compound	symmetry	case	theory	remark	electron affinity χ [eV]
(001) K2MgH4 surface	I4/mmm	6.7 Å film	BEEF-vdW	-	1.46
(100) ordered In0.6Al0.4Sb surface	I-4m2	9.0 Å film	DFT-r2SCAN	-	3.86
(10-10) NaIrS2 surface	P-3m1	12.6 Å film	DFT-r2SCAN	-	4.15
(100) GaAlNAs surface	Pmn2_1	8.7 Å film	PBEsol+D3	-	3.97
(010) Cu2ZnSiS3Se surface	Cm	3.7 Å film	DFT-PBEsol	-	3.71
BiSbSe3	Pmn2_1	2D form, 3 layers	r2SCAN+D4	doubtful	4.10
(11-20) Sr2SbBr surface	R-3m	11.9 Å film	DFT-HSE06	-	2.71
BaHgAsF	P4/nmm	(100) surface, 6.7 Å film	PBEsol+D3(BJ)	-	2.60